| formula | space group | system | method | calculated electronic band gap [eV] |
|---|---|---|---|---|
| Ag₂TeBr₆ | R3̄, No. 148 | R3 ordering, 33% unlike pairs | HSE06+D3(BJ) | 0.00 |
| CsCrSb₂S₇ | C2, No. 5 | 120° spiral magnetic order | DFT-r2SCAN | 1.58 |